We ran PET-OMat-S (machine-learned potential) on CsHS (#11) and found that its atomic volume is 32.4 Å³ per atom.

When hcp Ag is calculated with WC, the density of electronic states g(E) within roughly 0.4 eV on either side of the Fermi level is 0.281 states/eV per atom.